At the r2SCAN level, the orthorhombic Ca<sub>2</sub>Ge(001) surface (outermost layer Ca, subsurface Ge, from the bulk band edges) shows a conduction band minimum below the vacuum level of 2.00 eV.

According to HSE06, a random alloy of Zr<sub>0.114</sub>Hf<sub>0.886</sub>S<sub>2</sub> in #164 has a calculated E<sub>g</sub> (with SOC) of 1.82 eV, a calculated minimum direct band gap over the sampled k-points of 2.74 eV and a calculated E<sub>g</sub> bowing factor of 0.15 eV.

According to r²SCAN+U, mangangordonite (MnAl<sub>2</sub>(PO<sub>4</sub>)<sub>2</sub>(OH)<sub>2</sub>·8H<sub>2</sub>O) has a formation energy from the elements of -1.70 eV/atom.

At the r²SCAN+rVV10 level, the monoclinic Ag<sub>2</sub>ZnSnTe<sub>3</sub>S(010) surface in #8 (outermost layer half a layer of Ag, subsurface ZnSnTeS) shows a WF of 5.12 eV.

At the HSE06 level, the tetragonal Ba<sub>2</sub>Gd<sub>2</sub>O<sub>5</sub>(100) surface in #99 (outermost layer Gd<sub>2</sub>O<sub>3</sub>, subsurface Ba<sub>2</sub>O<sub>2</sub>, from the bulk band edges) shows a conduction band minimum below the vacuum level of 0.86 eV.

According to r2SCAN, a Ge–Cl defect pair (Ge<sub>Zr</sub>–Cl<sub>O</sub>) in monoclinic ZrO<sub>2</sub> (remark: Cl_O–Ge_Zr(+5) may not be converged; the host may rearrange around Cl_O–Ge_Zr(+5)) has a metastable ε(+5/+4) − E<sub>v</sub> of -0.18 eV.

At the r²SCAN with HSE06 band edges level, N at the O position (N<sub>O</sub>) in monoclinic Ca<sub>2</sub>Ge<sub>3</sub>O<sub>8</sub> in #12 (Wyckoff position 4i (0.1, 0, 0.4), at the chemical potential limit that most favours the defect) (remark: further charges may be stable) shows a charge-state 0 formation energy (E<sub>F</sub> at the VB maximum) of 3.16 eV and a charge-state -1 formation energy (E<sub>F</sub> at the VB maximum) of 5.25 eV.

According to r2SCAN, trigonal Pr<sub>2</sub>O<sub>2</sub>Se in #164 has a formation energy from the elements of -3.26 eV/atom.

According to r2SCAN, the cubic NiCoCr<sub>4</sub>S<sub>8</sub>(110) surface in #216 (outermost layer 2 S, subsurface 2 Cr, from the bulk band edges) has a conduction band minimum below the vacuum level of 5.63 eV.

At the r2SCAN level, the monoclinic BaNi<sub>2</sub>S<sub>4</sub>(001) surface in #11 (outermost layer Ba (out of BaS), subsurface S (out of BaS) and S, from the bulk band edges) shows a valence band maximum below the vacuum level of 2.94 eV.

At the r²SCAN with HSE06 band edges level, a Cd-on-vanadium antisite defect (Cd<sub>V</sub>) in brannerite CdV<sub>2</sub>O<sub>6</sub> (at the allowed chemical potentials that minimize its formation energy) shows a charge-state +1 formation energy (E<sub>F</sub> at the VB maximum) of 4.64 eV, a charge-state 0 formation energy (E<sub>F</sub> at the VB maximum) of 5.05 eV, a charge-state -1 formation energy (E<sub>F</sub> at the VB maximum) of 7.08 eV, a charge-state -2 formation energy (E<sub>F</sub> at the VB maximum) of 9.38 eV and a charge-state -3 formation energy (E<sub>F</sub> at the VB maximum) of 11.38 eV.

According to r²SCAN+rVV10, rhombohedral BaPb<sub>2</sub>(CO<sub>3</sub>)<sub>2</sub>F<sub>2</sub> in #166 has an exfoliation energy of 29.9 meV/Å², an exfoliation energy of 53 meV per atom, a monolayer IP of 5.57 eV and an electron affinity (EA) of a single layer of 1.03 eV.

According to r2SCAN, a neutral Ge vacancy (V<sub>Ge</sub>) in CrB-type YGe in #63 (under germanium-rich conditions) has a formation energy of 2.53 eV.

According to r²SCAN with HSE06 band edges, a Si vacancy (V<sub>Si</sub>) in orthorhombic AlSiP<sub>3</sub> in #62 has an ε(+2/+1) − E<sub>v</sub> of 0.62 eV and an E<sub>c</sub> − ε(+2/+1) of 0.25 eV.

At the HSE06 level, triclinic CuV<sub>2</sub>F<sub>12</sub> in #2 shows a calculated monolayer band gap of 3.52 eV.

At the HSE06 level, a random alloy of Cu<sub>2</sub>GeSe<sub>1.467</sub>S<sub>1.533</sub> in #44 shows a calculated bandgap energy of 0.33 eV.

At the r²SCAN with HSE06 band edges level, O on I's site in NdBi2O4I in P4/mmm (in the growth that favours it most) shows a charge-state +1 formation energy (E<sub>F</sub> at the VB maximum) of 0.65 eV and a charge-state -1 formation energy (E<sub>F</sub> at the VB maximum) of 2.41 eV.

According to HSE06, MnTiSe3 in P21/m has a calculated monolayer band gap of 1.16 eV.

According to r2SCAN, a random alloy of Zn0.867Pb0.133S in F-43m has an average Zn–S bond length of 2.35 Å and an average Pb–S bond length of 2.79 Å.

At the r²SCAN+U level, the trigonal Ba<sub>3</sub>MnSn<sub>2</sub>O<sub>9</sub>(0001) surface in #164 (outermost layer BaO<sub>3</sub>, subsurface Mn, from the bulk band edges) shows a conduction band minimum below the vacuum level of 3.95 eV.

According to r²SCAN with HSE06 band edges, Cl at the O position (Cl<sub>O</sub>) in alpha-TeO<sub>2</sub> (at the allowed chemical potentials that minimize its formation energy) has a charge-state +1 formation energy (E<sub>F</sub> at the VB maximum) of -0.64 eV, a charge-state 0 formation energy (E<sub>F</sub> at the VB maximum) of 2.64 eV and a charge-state -1 formation energy (E<sub>F</sub> at the VB maximum) of 5.46 eV.

According to HSE06, N at the O position (N<sub>O</sub>) in α-Li<sub>2</sub>O has an ε(+2/+1) − E<sub>v</sub> of 0.31 eV, an E<sub>c</sub> − ε(+2/+1) of 6.35 eV, an ε(+1/0) − E<sub>v</sub> of 1.13 eV, a donor ionization energy (+1/0) of 5.52 eV, an acceptor ionization energy (0/-1) of 3.01 eV and an E<sub>c</sub> − ε(0/-1) of 3.65 eV.

At the r2SCAN level, the tetragonal Ta<sub>2</sub>CN(110) surface in #123 (outermost layer Ta<sub>2</sub>CN, subsurface Ta<sub>2</sub>CN) shows a γ<sub>surf</sub> of 1.38 J/m2.

According to r2SCAN, the (110) surface of Ag5InF8 in C2/m (ending in half a plane of Ag over Ag and F, from the bulk band edges) has a conduction band minimum below the vacuum level of 5.77 eV.

At the r2SCAN level, the (100) surface of CaTaO2N in Pmc21 (ending in CaO over O, from the bulk band edges) shows a conduction band minimum below the vacuum level of 1.08 eV.

According to r2SCAN, orthorhombic Cu<sub>2</sub>GeSeS<sub>2</sub> in #44 has a nearest-neighbour bond length d(Ge–S) of 2.23 Å, a nearest-neighbour bond length d(Cu–S) of 2.27 Å and a nearest-neighbour bond length d(Cu–Se) of 2.46 Å.

According to r2SCAN, the (010) surface of YAsS in Pnma (ending in YAsS over YAsS) has a γ<sub>surf</sub> of 1.01 J/m2.

According to r2SCAN, the orthorhombic Sr<sub>6</sub>Co(CN<sub>2</sub>)<sub>2</sub>N<sub>3</sub>(010) surface in #18 (outermost layer half a layer of N, subsurface C, from the bulk band edges) has a conduction band minimum below the vacuum level of 1.79 eV.

At the r²SCAN with HSE06 band edges level, a S-on-Cd antisite defect (S<sub>Cd</sub>) in orthorhombic MgCd<sub>2</sub>S<sub>3</sub> in #44 (at the allowed chemical potentials that minimize its formation energy) shows a charge-state +3 formation energy (E<sub>F</sub> at the VB maximum) of 1.45 eV, a charge-state +2 formation energy (E<sub>F</sub> at the VB maximum) of 1.08 eV, a charge-state +1 formation energy (E<sub>F</sub> at the VB maximum) of 1.34 eV, a charge-state 0 formation energy (E<sub>F</sub> at the VB maximum) of 2.14 eV, a charge-state -1 formation energy (E<sub>F</sub> at the VB maximum) of 4.07 eV and a charge-state -2 formation energy (E<sub>F</sub> at the VB maximum) of 6.38 eV.

According to r²SCAN+rVV10 with HSE06 band edges, Te at the I position (Te<sub>I</sub>) in rhombohedral Tb<sub>7</sub>RhI<sub>12</sub> in #148 (18f (0.05, 0.18, 0.84), growth conditions giving the lowest defect formation energy) (remark: further charges may be stable) has a charge-state -1 formation energy (E<sub>F</sub> at the VB maximum) of 0.68 eV.

According to HSE06, the orthorhombic RbH<sub>2</sub>PO<sub>2</sub>(100) surface in #62 (outermost layer H, subsurface RbPO<sub>2</sub>, from the bulk band edges) has a conduction band minimum below the vacuum level of 0.03 eV.

According to HSE06, a W–Cl defect pair (W<sub>Mo</sub>–Cl<sub>S</sub>) in 2H-MoS<sub>2</sub> in #194 has an E<sub>b</sub> (> 0 is attractive) for Cl<sub>S</sub><sup>•</sup> + W<sub>Mo</sub><sup>×</sup> → (Cl<sub>S</sub>–W<sub>Mo</sub>)<sup>•</sup> of -0.05 eV and an E<sub>b</sub> (> 0 is attractive) for Cl<sub>S</sub><sup>×</sup> + W<sub>Mo</sub><sup>×</sup> → (Cl<sub>S</sub>–W<sub>Mo</sub>)<sup>×</sup> of -0.07 eV.